Calculated properties

Y4Ru2Ag, (0001) film, about 8 Å thick (on the ordered crystal's own axes), with Gd for the outermost Y by HSE06 => calculated VBM–CBM gap 0.00 eV
Ca2Ni2Zn (space group Immm) by HSE03 => calculated VBM–CBM gap 0.00 eV